NbSi₂O₆ in P-31m, #162, [0001] axis strained uniaxially by +0.75% by r2SCAN meta-GGA → lattice constant a 4.622 Å, lattice constant c 4.467 Å, density 4.924 g/cm³, mean distance to the nearest neighbour 1.812 Å, shortest distance from Nb to its first shell of neighbours 2.077 Å, longest distance from Nb to its first shell of neighbours 2.077 Å
Ba2MgSe2F2 in P-4m2, on the lattice of Ba2CdSe2F2 by HSE06 hybrid DFT → theoretical band gap 3.52 eV
Fe₇Pt in Cmmm, #65 by DFT (PBEsol) → magnetic moment 2.06 μB per atom
IrRhZnAl in P-43m by HSE06 hybrid DFT → theoretical band gap 0.00 eV
Ru2CoAl in P4/mmm by DFT (PBEsol) → elastic constant C12 122.4 GPa, elastic constant C13 198.0 GPa, elastic constant C33 343.4 GPa, elastic constant C44 148.1 GPa, largest spin moment on one atom 1.319 μB, Poisson's ratio (Hill average) 0.303
SrAg2GeS4 in Pmn21, +3% biaxial strain in the (100) plane by SCAN → electron effective mass 0.23 electron masses
Zn7STe6 in R-3m by PET-OMAD-S (machine-learned potential) → lowest optical phonon at the zone centre (negative if imaginary) -96.01 cm⁻¹
N2Te3O in Cc by r2SCAN+D3(BJ) → density 5.895 g/cm³, mean distance to the nearest neighbour 1.966 Å, lattice constant a 9.092 Å, lattice constant b 9.182 Å, lattice constant c 6.759 Å, β of the conventional cell 121.5 °
In₃GaS₄ in Cm, #8, +2% equibiaxial strain in (100), other strain components zero by HSE06+D3(BJ) → theoretical smallest direct gap 1.405 eV
CuGaSnSe₄ in Imma, #74 by HSE06 hybrid DFT → theoretical band gap 0.71 eV; vs experiment: CuGaSnSe4 (tetragonal): band gap 1.42 eV
ReMoO₆ in P4/mmm, #123 by DFT (PBEsol) → volume 13.5 Å³ per atom
CsRbLi₄As₂ in Pmm2, #25 by HSE06 hybrid DFT → theoretical band gap 1.36 eV